Computed values

According to PBEsol, a sheet of AlGa5Se3S3 (remark: doubtful) has an E_vac − E_CBM of 3.7 eV.